H2O on a-Si3N4 with 4.3 NH2 and 4.3 NH per nm², associative (non-dissociative) adsorption at 0.86 nm⁻² | r²SCAN+rVV10 (remark: one small patch, and a learned potential made the glass; the surface is metastable, as it has a lower form) | Bader charge on the adsorbate (net, positive for electron loss) -0.06 e | vacuum energy level shift on adsorption 0.36 eV
Si–C acid hydrolysis by H3O⁺(aq) in SiC or SiCO modeled as a Si(CH2SiH3)2F-CH2SiH3 cluster, 1 M etchant, +3 explicit H2O, direct reaction, no adduct formed | ωB97M-V/SMD//B3LYP-D4 (remark: this method missed its lab check; no saddle was found, so a constrained structure stands in for it; probably too high, as the hydronium must stay beside the bond) | Gibbs energy of the second transition state relative to the separated reactants (Si-O forms, Si-C breaks and H transfer, 25 °C) 164.6 kJ/mol
zinc-blende BP (space group F-43m), O on P's site, charge +1, no free-carrier scattering | PBEsol (partly with r²SCAN force constants) + T-matrix and Boltzmann transport (remark: the same calculation in r2SCAN missed its lab check on dopants that give free carriers) | lattice thermal conductivity at 300 K for a defect concentration of 1 × 10¹⁷ cm⁻³ 494 W/m-K | phonon thermal conductivity at 300 K and a defect density of 1 × 10¹⁸ cm⁻³ 483 W/m-K | phonon contribution to the thermal conductivity at 300 K with 1 × 10¹⁹ defects per cm³ 403 W/m-K | κ_latt(300 K) at a defect concentration of 1×10²⁰ cm⁻³ 205 W/m-K | lattice part of the thermal conductivity at 300 K with 1 × 10²¹ defects per cm³ 70.4 W/m-K
Pu2C3-type C3La2, cell and coordinates from the r²SCAN meta-GGA | r²SCAN+SOC | mean Fermi velocity v_F 1.61 ×10⁵ m/s
gas-phase reaction GaI → Ga + I | PBE0-D3(BJ) | R(Ga-I_LG) in the reactant, LG = leaving group 2.590 Å | cumulative Wiberg-Mayer bond order of the leaving ligand to the remaining fragment 1.25 | reciprocal of the compliance constant of the bond that breaks 119 N/m | Bader charge of the leaving ligand in the reactant -0.55 e | vertical electronic dissociation energy (unrelaxed fragments) 369 kJ mol⁻¹
(101) surface of α-cristobalite SiO2 with 4.9 fluorine atoms per square nanometer, etch step (*O)3SiF + CH3F(g) → (*O)2SiF2 + *OCH3 (CH3F breaking the Si-O back bond), 1.63 nm² surface cell | transition-state theory on HSE06-D3(BJ)//r²SCAN+rVV10 with a CCSD(T) cluster correction (remark: r2SCAN+rVV10 missed its lab check on barriers) | log base 10 of the number of barrier crossings per second per open site from the gas at 25 °C and 1 Torr -44.0 | log base 10 of the number of barrier crossings per second per open site from the gas at 250 °C and 1 Torr -23.9 | log base 10 of the number of barrier crossings per second per open site from the gas at 600 °C and 1 Torr -13.0 | decadic logarithm of the barrier-crossing rate constant in s⁻¹ from the adsorbed state at 25 °C -37.7 | decadic logarithm of the barrier-crossing rate constant in s⁻¹ from the adsorbed state at 250 °C -16.5
Si dangling bond (backed by one Ge, one O and one Si) with added SH near the interface of HfO2/SiO2 on Si0.75Ge0.25(001) strained to Si, d = 0.6 Å into Si0.75Ge0.25, measured from interface 1 (SiO2 on the upper (001) face of Si0.75Ge0.25) | hybrid DFT (HSE06) (remark: one site in one model; shallow levels aren't counted; a lower structure may be missing) | stable charge state for E_F from E_V to E_C in Si0.75Ge0.25 0.00 e
bixbyite In2O3 (space group Ia-3), Pt on In's site, S6-symmetric In site, charge +1 | DFT-PBEsol | minimum principal value of the onsite force-constant tensor Φ_ii of the platinum atom 33.1 eV/Å² | middle eigenvalue of the on-site force-constant matrix of Pt 43.3 eV/Å² | Pt self-force constant along the stiffest principal axis 43.3 eV/Å²
Si(100)-(2×1) with the dangling bond of every dimer atom saturated by one Cl, O atom (in C2HF3O2; bonded to C, and to Si of the surface) of reacted CF3COOH (inserted into a surface Si-Si bond), adsorption density 0.85 nm⁻² | r²SCAN ΔSCF on r²SCAN+rVV10 geometries (remark: other products may be lower) | O 1s XPS peak position on a binding-energy scale zeroed at the adsorbate-free surface's vacuum level and calibrated with one measured line 537.62 eV
reaction MoO2ClBr(g) + e⁻ → MoOClBr⁺(g) + O⁻(g) + e⁻ | CCSD(T)//ωB97X-D3(BJ) (remark: not checked against measurements; some of this molecule's thresholds have a large triples correction) | thermodynamic threshold energy at 0 K 13.83 eV
gaseous HOF, name: hypofluorous acid | binary-encounter-Bethe (BEB) theory on Hartree-Fock orbitals with an ωB97M-V threshold (remark: not checked against measurements) | total electron-impact ionization cross section Q_ion(200 eV) 2.75 Å² | total electron-impact ionization cross section Q_ion(500 eV) 1.82 Å² | total electron-impact ionization cross section Q_ion(1000 eV) 1.16 Å²
a-In–Ga–Zn–O with cation ratio In:Ga:Zn = 10:1:1, In atom (neighbours O at 2.10, 2.11, 2.13, 2.15 and 2.22 Å; nearest metal In at 3.18 Å; 2.35 Å from the defect) at an O vacancy (charge +1; the missing O was bonded to 4 In; nearest metals In at 2.2 Å, In at 2.2 Å, In at 2.3 Å, In at 2.3 Å and In at 3.4 Å) | LAK on r²SCAN geometries (remark: a learned potential made the glass; it may ionize in a larger cell; this form is never the stable one in HSE06) | site-projected s spin magnetisation (PAW sphere) 0.007 electrons | p-orbital spin population in the atom's PAW sphere 0.004 electrons | n_d↑ − n_d↓ in the atom's PAW sphere 0.005 electrons
the reaction Rh(Cp)* + O* → Rh(cyclo[CCHCHCHCH])* + OH* on Rh(111) | harmonic transition-state theory on r²SCAN+rVV10//rev-vdW-DF2 (remark: the same calculation in rev-vdW-DF2 missed its lab check on barriers; the slab's lower magnetic state isn't used) | log10 of the forward rate constant in s⁻¹ at 200 °C, per site at unit coverages -3.2 | log10 of the forward rate constant in s⁻¹ at 300 °C, per site at unit coverages -0.5 | log10 of the forward rate constant in s⁻¹ at 400 °C, per site at unit coverages 1.5 | 300 °C reverse rate constant per site at unit coverages, log10(k/s⁻¹) 0.4
the aqueous cleavage of the Si-O bond of Si(OSiH3)3-OH (a cluster model of SiO2) by two HF, 3 further explicit waters, etchant at 1 mol/L, its parts already together, associative path | LC-ωPBE-D3(BJ)/SMD//B3LYP-D4 (remark: this method missed its lab check) | product-complex free energy at 25 °C, referenced to the free reactants 16.5 kJ mol⁻¹
fluorosilicate glass (SiOF) with 7% F (modelled as Si36F8O68), one N2 molecule, at one cell's lowest site, centred 3.18 Å from the nearest atom of the undisturbed glass, closest contact N to O 3.00 Å | r²SCAN+rVV10 (remark: not checked against measurements; the glass is a bond-switching model) | incorporation energy E_inc (free-gas reference, negative means bound) -0.29 eV | vibrational zero-point contribution to the solution energy E_sol 0.03 eV
ordered In0.125Al0.875N (space group Cm, no. 8), erbium incorporated on the indium sublattice, alloy with an ordered atomic arrangement | DD-RSH-CAM | shortest Er–N separation, defect charge +2 2.13 Å | Er dopant offset from the lattice site at q = +2 0.12 Å | shortest Er–N separation, defect charge +1 2.12 Å | Er dopant offset from the lattice site at q = +1 0.13 Å | shortest Er–N separation, defect charge 0 2.13 Å | Er dopant offset from the lattice site at q = 0 0.04 Å
thermal ALD of RhSi on silicon-terminated RhSi(011) (MnP structure type, b < a < c) with RhH(PF3)4 as the precursor followed by SiH2I2 as the co-reactant, doses: 10 Pa for 2 s then 100 Pa for 10 s, with 5 s purges | a mean-field microkinetic model on r²SCAN+rVV10//rev-vdW-DF2 (worse than guessing on published processes) (remark: this model missed its lab check; growth from the precursor alone may be false; self-limited growth; not yet steady) | net growth per cycle (GPC) of Rh at 400 °C 0.16 atoms/nm² | net growth per cycle (GPC) of Si at 400 °C 0.22 atoms/nm²
HfN (space group Fm-3m, no. 225), molybdenum incorporated on the hafnium sublattice, rich limits from the elemental reference phases or the onset of spontaneous vacancy formation, neglecting secondary compound phases | optB86b-vdW on r²SCAN geometries (remark: not checked against measurements) | solution energy of Mo under Hf-rich conditions, relative to bulk Mo 2.44 eV | solution energy of Mo under N-rich conditions, relative to bulk Mo 0.78 eV
a single Ru adatom at a B step (with a triangular microfacet) of Cu(111) | transition-state theory on PBEsol with r²SCAN+rVV10's prefactor (remark: the same calculation in r2SCAN+rVV10 missed its lab check on barriers; the adatom is metastable, as it's lower once it enters or rearranges the surface; only a scale, as the barrier is under 3 kT) | k_terrace per path for hopping (T = 25 °C) 2e+11 s⁻¹ | k_terrace per path for hopping (T = 100 °C) 2.9e+11 s⁻¹ | k_terrace per path for hopping (T = 250 °C) 4.5e+11 s⁻¹ | k_terrace per path for hopping (T = 400 °C) 5.8e+11 s⁻¹
sinoite (N2OSi2), oxygen-on-nitrogen antisite, charge -2, spin 1/2, about C1 symmetry, nucleus: Si with 1 O at 1.71 Å and 2 N at 1.78 to 1.82 Å, 2.58 Å from the atom with the most spin | hybrid DFT (HSE06) (remark: this charge is never the stable one; the isotropic part lacks core polarization) | isotropic ²⁹Si hyperfine parameter A_iso 123 MHz | anisotropic HF interaction constant b for ²⁹Si (defined by A∥ = a + 2b) -16.9 MHz
CH3C(C)CC(CH3)CHO* → CH3C(C)CC(CH3)CO* + H* on Ru(10-11) | rev-vdW-DF2 | C-H separation at the saddle point for the dissociating bond 1.53 Å | rigid-slab imaginary frequency at the first-order saddle point, given as a positive number 785 cm-1 | Bader charge on the adsorbate in the transition state (net) -1.46 e | zero-point vibrational energy correction to the forward reaction barrier -0.11 eV
zinc-blende CSi, palladium incorporated on the carbon sublattice | DFT (r2SCAN) | number of unpaired electrons (q = +2) 0.0 | number of unpaired electrons (q = +1) 1 | number of unpaired electrons (q = 0) 0.0 | Pd site-projected magnetic moment inside the PAW augmentation sphere, defect charge +1 0.04 μB
anatase O2Ti, phosphorus incorporated on the titanium sublattice | DFT (r2SCAN) | shortest P–O separation, defect charge +1 1.70 Å | P dopant offset from the lattice site at q = +1 0.00 Å
gaseous W(N2), name: (dinitrogen)tungsten | ωB97M-V without VV10//ωB97X-D3(BJ) (remark: a ground state's spin is unsure) | permanent dipole moment (PDM) 0.34 D